First-principles data

Compound & Symmetry & System & Method & Remark & Substitution energy E_sub [eV] \\
\hline
ordered PtS1.5Se0.5 & - & P_S (site 3 of 3) in a sheet, 1 in 18 & DFT-r2SCAN & - & 1.18 \\
Ag6Al & C2/m & Au substituting for Ag (next to 11 Ag and 1 Al), 1 in 24 & DFT-PBEsol & - & -0.23 \\
Ga4NPAs2 & I-42m & Ge_Ga, 1 in 16 & SevenNet-l3i5 (machine-learned potential) & - & 0.79 \\
A15 Ta3Au & Pm-3n & Mo_Ta, 1 in 24 & DFT-PBEsol & - & 0.13 \\
β-PbO & Pbcm & Ir_Pb, 1 in 16 & DFT (LDA) & doubtful: it includes the strain energy of another functional's geometry & 3.86 \\
GaBPAs & R3m & Zn_Ga, under -1.2% of biaxial strain in the (0001) plane (on the ordered crystal's own axes), 1 in 7 & BEEF-vdW & doubtful & 0.38 \\
yttrium silicide (YSi3) & I4/mmm & substitutional vanadium on the yttrium site (site 2 of 2), 1 in 8 & DFT-HSE06 & doubtful & 2.48 \\
barium copper zinc oxide (Ba2CuZnO4) & P4/mmm & Ga_Zn, 1 in 4 & DFT-PBEsol & - & 0.37 \\
Pt-Ag compound PtAg3 & Pm-3m & Ni_Ag, 1 in 24 & PET-OMat-S (machine-learned potential) & - & 0.62 \\
In6AsSb5 & P1 & Cd_In (site 3 of 6), 1 in 18 & DFT-PBEsol & doubtful & 0.44 \\
Hf2TiSiC4 & P3m1 & Ta substituting for Ti, 1 in 4 & DFT-PBEsol & - & 0.21 \\
Sn3Ge2Si7 & P3m1 & Al_Si (site 7 of 7), 1 in 21 & DFT-r2SCAN & - & 0.54 \\
SC16 gallium arsenide & Pa-3 & As-site Br, 1 in 16 & DFT-PBEsol & - & 0.20 \\
chalcopyrite ZnSnP2 & I-42d & Cr substituting for Sn, 1 in 8 & MACE-MPA-0 (machine-learned potential) & - & 0.86 \\
ordered Hf0.5Ti0.5GeO4 & Pm & N_O (site 7 of 8), 1 in 32 & DFT-PBEsol & - & 4.54 \\
hexagonal Ti3Sn & - & In_Sn, 1 in 6 & WC & doubtful: it includes the strain energy of another functional's geometry & 0.64 \\
ordered Sn0.125Ge0.25Si0.625 & Amm2 & Pb_Sn, 1 in 4 & DFT (LDA) & doubtful: it includes the strain energy of another functional's geometry & 0.71 \\
MgPbSSe & P-6m2 & Te_S (next to 6 Mg), 1 in 8 & PET-OMat-S (machine-learned potential) & - & 0.93 \\
hafnium nitride (Hf5N4) & R-3m & Ta_Hf (site 1 of 3), 1 in 20 & rev-vdW-DF2 & doubtful: it includes the strain energy of another functional's geometry & 1.71 \\
LiSn2BiSe4 & P2/m & Hf substituting for Bi, 1 in 4 & DFT-PBEsol & - & -1.76 \\
GeSb3Se6 & P1 & In_Sb (site 2 of 3), 1 in 9 & r2SCAN+D3(BJ) & doubtful: the cells may differ in a second way, such as a distortion that only some of them made, so their differences needn't come from the stated change & -0.73 \\
silver indium telluride (AgInTe2) & I-42d & Lu_Ag, 1 in 8 & PET-OMAD-S+D3(BJ) (machine-learned potential) & - & -0.74 \\
Pd2B & Pnnm & Al substituting for B, 1 in 8 & DFT-r2SCAN & - & -0.07 \\
Ba3MgO & Pm-3m & Li substituting for Mg, 1 in 8 & vdW-DF3-opt1 & doubtful: it includes the strain energy of another functional's geometry & 0.35 \\
Ta-Cr compound Ta2Cr & I4/mmm & Sb_Cr, 1 in 9 & DFT-PBEsol & - & 0.82 \\
Li-Sr-Bi compound LiSrBi & P4/nmm & Cd_Li, 1 in 8 & DFT-PBEsol & - & 1.13 \\
Bi2STeCl2 & P3m1 & Br_Cl (site 1 of 2), 1 in 8 & mBEEF & doubtful: it includes the strain energy of another functional's geometry & 0.32 \\
V-Ru-Ga compound V5RuGa2 & P-4m2 & Fe_V (site 1 of 2), 1 in 20 & DFT-PBEsol & - & 0.12 \\
6H-BaFeO3 & P63/mmc & Ir substituting for Fe (site 1 of 2), 1 in 6 & DFT-PBEsol & doubtful & 2.03 \\
La-Ag-Sn compound La5AgSn2 & I4/mmm & Li_Ag, 1 in 4 & DFT-HSE06 & - & -0.07 \\
ordered HfTaSe3.5Te0.5 & Pm & Bi_Se (site 5 of 7), 1 in 14 & PET-MAD-S 1.6 (machine-learned potential) & doubtful: it includes the strain energy of another functional's geometry & 2.55 \\
Ti2TaMoAl8 & Pmm2 & Zn substituting for Al (site 3 of 8), 1 in 16 & DFT-r2SCAN & doubtful: it includes the strain energy of another functional's geometry & 0.33 \\